Simulation summary

[r2SCAN+U] Fe4Sc2O9 (R-3c, #167): magnetisation μ₀M with spins free to rotate = 0.23 T, net magnetic moment per magnetic atom with unconstrained spin directions = 0.82 μ_B
[r2SCAN] Ba3MoS6 (P2_1/c, #14): calculated density = 3.98 g cm⁻³, ΔE vs. competing phases = 80 meV per atom, E_coh = 4.63 eV/atom
[r2SCAN+rVV10] SbAs (Pbam): formation enthalpy = 0.02 eV/atom
[r2SCAN+rVV10] Cs3Cd2VS6 (C2/c, #15): modulus of rigidity = 7 GPa, Young's modulus = 18 GPa